Simulation summary

Q: What does DFT-PBE give for a neutral Co-on-Ni antisite defect (Co_{Ni}) in Co₂NiSi₆ [Immm, no. 71] (36-atom cell)?
A: The near-Fermi-level density of states (DOS, window half-width ≈ 0.4 eV) is 0.278 states/eV per atom.

Task: estimate the DFT-PBEsol result for Sn₂Si₄C₅Ge [Pm, no. 6].
Answer: near-Fermi-level density of states (DOS, window half-width ≈ 0.4 eV) 0.101 states/eV per atom

Task: estimate the DFT-r2SCAN result for PdTeSe [P3m1, no. 156].
Answer: near-Fermi-level density of states (DOS, window half-width ≈ 0.4 eV) 0.406 states/eV per atom

Q: What does PBE+D3(BJ) give for a Te atom occupying an I lattice site (Te_{I}) (site 3 of 4) in AgInI₄ [P3̄m1, no. 164] (1 in 24)?
A: The near-Fermi-level density of states (DOS, window half-width ≈ 0.4 eV) is 0.698 states/eV per atom.

Task: estimate the WC result for a Zr atom occupying a Ti lattice site (Zr_{Ti}) in C15 TiCo₂ [Fd3̄m, no. 227] (1 in 8).
Answer: near-Fermi-level density of states (DOS, window half-width ≈ 0.4 eV) 1.357 states/eV per atom

Task: estimate the DFT-PBE result for FeCoPtNi9 [P3m1].
Answer: near-Fermi-level density of states (DOS, window half-width ≈ 0.4 eV) 1.266 states/eV per atom, spin polarisation near the Fermi level -63.48 %, maximum spin magnetic moment on a single atom 2.941 Bohr magnetons and enthalpy of mixing ΔH_mix from the P3̄m1 end members Fe₂PtNi₉ and Co₂PtNi₉ -0.246 meV atom⁻¹

Q: What does DFT-PBEsol give for a neutral Ni-on-Si antisite defect (Ni_{Si}) (next to 2 Co, 4 Si and 2 Ti) in Ti₂CoNiSi₈ [Cmmm, no. 65] (24-atom cell)?
A: The near-Fermi-level density of states (DOS, window half-width ≈ 0.4 eV) is 0.482 states/eV per atom.

Q: What does revPBE give for a W atom occupying a Nb lattice site (W_{Nb}) (site 1 of 3) in ordered Ta₀.₅Nb₀.₅P [Cm, no. 8] (1 in 9)?
A: The near-Fermi-level density of states (DOS, window half-width ≈ 0.4 eV) is 0.230 states/eV per atom.

Q: What does DFT-PBEsol give for neutral Cu in an interstitial position (Cuᵢ) in MoSi₃C₄ [P3m1, no. 156] (32-atom cell) (remark: doubtful: the average over energy may be far from the value at the Fermi level itself, and can even change the other way)?
A: The near-Fermi-level density of states (DOS, window half-width ≈ 0.4 eV) is 0.345 states/eV per atom.

Q: What does DFT (LDA) give for an Al atom occupying an In lattice site (Al_{In}) in Ni₆InAs [P4/mmm, no. 123] (1 in 4)?
A: The near-Fermi-level density of states (DOS, window half-width ≈ 0.4 eV) is 0.701 states/eV per atom.

Task: estimate the DFT-PBEsol result for Pd₂Ni₅IrSi₈ [Cm, no. 8].
Answer: near-Fermi-level density of states (DOS, window half-width ≈ 0.4 eV) 0.289 states/eV per atom and enthalpy of mixing ΔH_mix from the Pm end members PdNi₃Si₄ and PdIr₃Si₄ -1.035 meV atom⁻¹

Task: estimate the DFT-PBE result for a neutral vacancy on the Te sublattice (V_{Te}) (site 1 of 4) in In₂Te₃ [Immm, no. 71] (30-atom cell).
Answer: near-Fermi-level density of states (DOS, window half-width ≈ 0.4 eV) 0.483 states/eV per atom

Task: estimate the DFT-PBEsol result for Nb₃Al₅ [Pmmm, no. 47].
Answer: near-Fermi-level density of states (DOS, window half-width ≈ 0.4 eV) 0.519 states/eV per atom

Task: estimate the DFT-PBEsol result for an Al atom occupying a Zn lattice site (Al_{Zn}) (6-fold site) in CaZn₅ [P6/mmm, no. 191] (10% Al) (remark: doubtful).
Answer: near-Fermi-level density of states (DOS, window half-width ≈ 0.4 eV) 0.330 states/eV per atom

Q: What does DFT-PBE give for Zn substituting for Ni in CuAl2-type Ta2Ni [I4/mcm] (1 in 8)?
A: The near-Fermi-level density of states (DOS, window half-width ≈ 0.4 eV) is 0.903 states/eV per atom.

Q: What does LAK give for NaTl-type LiCd [Fd-3m]?
A: The near-Fermi-level density of states (DOS, window half-width ≈ 0.4 eV) is 0.326 states/eV per atom.

Q: What does PW91 give for ordered CdS₀.₅Se₀.₅ [R3̄m, no. 166]?
A: The near-Fermi-level density of states (DOS, window half-width ≈ 0.4 eV) is 0.119 states/eV per atom.

Task: estimate the DFT (LDA) result for TaW₃S₄Se₄ [P3m1, no. 156].
Answer: near-Fermi-level density of states (DOS, window half-width ≈ 0.4 eV) 0.198 states/eV per atom

Task: estimate the DFT-PBE result for Mg on a lattice site (Mg_{Ga}) in Ga-I (1 in 32).
Answer: near-Fermi-level density of states (DOS, window half-width ≈ 0.4 eV) 0.256 states/eV per atom

Task: estimate the DFT-PBEsol result for Cs substituting for Sr in Sr [Im-3m] (12.5% Cs) (remark: doubtful: the average over energy may be far from the value at the Fermi level itself, and can even change the other way).
Answer: near-Fermi-level density of states (DOS, window half-width ≈ 0.4 eV) 1.303 states/eV per atom

Q: What does DFT-PBE give for Hf on a lattice site (Hf_{Ti}) in fcc Ti (1 in 27)?
A: The near-Fermi-level density of states (DOS, window half-width ≈ 0.4 eV) is 1.613 states/eV per atom.

Task: estimate the DFT-PBEsol result for Cu [I4/mmm] (under -0.8% of biaxial strain in the (001) plane).
Answer: near-Fermi-level density of states (DOS, window half-width ≈ 0.4 eV) 0.289 states/eV per atom

Task: estimate the DFT (LDA) result for a Bi atom occupying a Te lattice site (Bi_{Te}) (site 3 of 5) in Ge₂InSbTe₅ [P3m1, no. 156] (1 in 20).
Answer: near-Fermi-level density of states (DOS, window half-width ≈ 0.4 eV) 0.338 states/eV per atom

Q: What does DFT-PBE give for a neutral vacancy on the O sublattice (V_{O}) (4-fold site) in Hf₃NbO₈ [I4̄2m, no. 121] (24-atom cell) (remark: doubtful)?
A: The near-Fermi-level density of states (DOS, window half-width ≈ 0.4 eV) is 0.325 states/eV per atom.

Q: What does DFT-PBEsol give for a neutral vacancy on the Co sublattice (V_{Co}) (next to 8 Co) in Co₂Al [P3̄m1, no. 164] (36-atom cell)?
A: The near-Fermi-level density of states (DOS, window half-width ≈ 0.4 eV) is 0.990 states/eV per atom, the spin polarisation near the Fermi level is -47.40 %, the net magnetic moment of the simulation cell (spin only) is 18.72 Bohr magnetons and the maximum spin magnetic moment on a single atom is 1.743 Bohr magnetons.

Q: What does DFT-PBE give for a Ca atom occupying a Ba lattice site (Ca_{Ba}) in BaZn₂ [Imma, no. 74] (1 in 8)?
A: The near-Fermi-level density of states (DOS, window half-width ≈ 0.4 eV) is 0.707 states/eV per atom.

Task: estimate the DFT (LDA) result for a neutral vacancy on the P sublattice (V_{P}) in pyrite-type SiP₂ (24-atom cell).
Answer: near-Fermi-level density of states (DOS, window half-width ≈ 0.4 eV) 0.196 states/eV per atom

Task: estimate the LAK result for Nb substituting for Hf (site 2 of 2) in Hf2Zr3TaN6 [P3m1] (16.7% Nb).
Answer: near-Fermi-level density of states (DOS, window half-width ≈ 0.4 eV) 0.305 states/eV per atom

Q: What does LAK give for AcN [P63mc]?
A: The near-Fermi-level density of states (DOS, window half-width ≈ 0.4 eV) is 0.032 states/eV per atom.

Task: estimate the DFT-r2SCAN result for an Au atom occupying a Pt lattice site (Au_{Pt}) (next to 4 Fe, 4 Ni and 4 Pt) in Fe₂Pt₃PdNi₂ [Cmmm, no. 65] (8.33% Au).
Answer: near-Fermi-level density of states (DOS, window half-width ≈ 0.4 eV) 0.636 states/eV per atom, spin polarisation near the Fermi level -58.77 %, net magnetic moment of the simulation cell (spin only) 40.68 Bohr magnetons and maximum spin magnetic moment on a single atom 3.501 Bohr magnetons

Q: What does DFT-PBE give for a Zr atom occupying a Ta lattice site (Zr_{Ta}) in TaSi₂ [Fddd, no. 70] (6.25% Zr)?
A: The near-Fermi-level density of states (DOS, window half-width ≈ 0.4 eV) is 0.296 states/eV per atom.

Q: What does DFT-r2SCAN give for Ta₄N₅ [I4/m, no. 87]?
A: The near-Fermi-level density of states (DOS, window half-width ≈ 0.4 eV) is 0.182 states/eV per atom.